Computed values

CrN (chromium nitride) (P63/mmc)
functional: DFT (r2SCAN)
C11: 462 GPa
C12: 125 GPa
C13: 148 GPa
C33: 653 GPa
C44: 227 GPa

La2FeAuC (P4/mmm)
functional: DFT (r2SCAN)
C11: 161 GPa
C12: 49.9 GPa
C13: 35.8 GPa
C33: 218 GPa
C44: 25.6 GPa
C66: 27.3 GPa

Sc3AsS2 (P-3m1)
functional: DFT (r2SCAN)
C11: 175 GPa
C12: 53.5 GPa
C13: 69.2 GPa
C33: 160 GPa
C44: 80.1 GPa
C14: 25.1 GPa

Zn8Ga (I4/mmm)
functional: DFT (r2SCAN)
remark: elastically unstable
C11: 93.3 GPa
C12: 106 GPa
C13: 56.7 GPa
C33: 142 GPa
C44: -4.8 GPa
C66: 45.3 GPa

SrMn(AsO4)2 (C2/m)
functional: r2SCAN+U
C11: 113 GPa
C12: 51.0 GPa
C13: 29.0 GPa
C22: 225 GPa
C23: 52.3 GPa
C33: 115 GPa

Rb2Al2O(PO4)2 (P-1)
functional: DFT (r2SCAN)
C11: 75.4 GPa
C12: 5.5 GPa
C13: 16.7 GPa
C22: 102 GPa
C23: 13.7 GPa
C33: 36.9 GPa

Ag2HgSiTe3Se (Cm)
functional: r2SCAN+rVV10
C11: 45.0 GPa
C12: 29.8 GPa
C13: 36.4 GPa
C22: 62.1 GPa
C23: 30.4 GPa
C33: 45.8 GPa

SrPtAl4 (Cmcm)
functional: DFT (r2SCAN)
C44: 50.1 GPa
C55: 69.2 GPa
C66: 54.0 GPa

MnGeF6 (P21/c)
functional: r2SCAN+U
C46: -4.2 GPa

C14H6CoKN2O8 (I41/a)
functional: r2SCAN+rVV10
C11: 36.6 GPa
C12: 15.5 GPa
C13: 17.0 GPa
C33: 36.0 GPa
C44: 6.9 GPa
C66: 10.3 GPa

Sc3Co2Ga4 (C2/m)
functional: DFT (r2SCAN)
C11: 145 GPa
C12: 78.5 GPa
C13: 45.1 GPa
C22: 193 GPa
C23: 42.4 GPa
C33: 181 GPa

Ti5CrIr4 (P4/mmm)
functional: DFT (r2SCAN)
remark: elastically unstable
C11: 146 GPa
C12: 298 GPa
C13: 170 GPa
C33: 359 GPa
C44: 84.0 GPa
C66: 96.1 GPa

RhVTe4 (Cm)
functional: r2SCAN+rVV10
C44: 22.0 GPa
C55: 13.4 GPa
C66: 25.4 GPa
C15: -3.5 GPa
C25: -4.3 GPa
C35: -15.7 GPa

AuSbOS (P21)
functional: DFT (r2SCAN)
C46: -0.3 GPa

SmCuAl (P-62m)
functional: DFT (r2SCAN)
C11: 120 GPa
C12: 52.3 GPa
C13: 68.3 GPa
C33: 118 GPa
C44: 55.9 GPa

Ho3Ir (Pnma)
functional: DFT (r2SCAN)
C44: 13.4 GPa
C55: 35.7 GPa
C66: 37.6 GPa

ErRh2Ge2 (I4/mmm)
functional: DFT (r2SCAN)
C11: 226 GPa
C12: 118 GPa
C13: 106 GPa
C33: 241 GPa
C44: 67.2 GPa
C66: 100 GPa

Zr2ZnAs (Amm2)
functional: DFT (r2SCAN)
C44: 68.6 GPa
C55: 58.1 GPa
C66: 131 GPa

LaIr2Ga3 (Cmcm)
functional: DFT (r2SCAN)
C11: 161 GPa
C12: 115 GPa
C13: 88.5 GPa
C22: 214 GPa
C23: 86.1 GPa
C33: 288 GPa

NbO2 (niobium dioxide) (P21/c)
functional: DFT (r2SCAN)
C11: 309 GPa
C12: 125 GPa
C13: 140 GPa
C22: 270 GPa
C23: 130 GPa
C33: 220 GPa

Ir2ZrIn (I4/mmm)
functional: DFT (r2SCAN)
C11: 299 GPa
C12: 156 GPa
C13: 167 GPa
C33: 328 GPa
C44: 108 GPa
C66: 137 GPa

CuNiCrO4 (Imma)
functional: r2SCAN+U
C11: 324 GPa
C12: 132 GPa
C13: 148 GPa
C22: 303 GPa
C23: 164 GPa
C33: 216 GPa

Zr4IrCu (Cmmm)
functional: DFT (r2SCAN)
C44: 66.8 GPa
C55: 63.0 GPa
C66: 73.1 GPa

C9H12N2O2S (P21)
functional: r2SCAN+rVV10
C44: 8.8 GPa
C55: 6.2 GPa
C66: 6.6 GPa
C15: 2.5 GPa
C25: -1.1 GPa
C35: 4.1 GPa

Ba3WO6 (tribarium tungstate) (P21/c)
functional: DFT (r2SCAN)
C46: 11.5 GPa

TiVCr (Imma)
functional: DFT (r2SCAN)
C11: 258 GPa
C12: 134 GPa
C13: 169 GPa
C22: 232 GPa
C23: 155 GPa
C33: 239 GPa

Zr4BS3 (Cmmm)
functional: DFT (r2SCAN)
C11: 219 GPa
C12: 53.5 GPa
C13: 121 GPa
C22: 264 GPa
C23: 53.3 GPa
C33: 237 GPa

Ag6Zn6In (Immm)
functional: DFT (r2SCAN)
C11: 149 GPa
C12: 70.0 GPa
C13: 65.8 GPa
C22: 154 GPa
C23: 65.0 GPa
C33: 134 GPa

SnTe5 (P2/m)
functional: r2SCAN+rVV10
C46: -12.5 GPa

Ca8Pt2Cu (Cm)
functional: DFT (r2SCAN)
C46: 3.6 GPa

Mg3WO6 (P21/c)
functional: DFT (r2SCAN)
C44: 87.1 GPa
C55: 97.7 GPa
C66: 82.3 GPa
C15: -0.4 GPa
C25: -3.1 GPa
C35: 4.0 GPa

BaIn11Ga (C2/m)
functional: DFT (r2SCAN)
C11: 47.2 GPa
C12: 32.5 GPa
C13: 33.4 GPa
C22: 57.0 GPa
C23: 36.7 GPa
C33: 43.6 GPa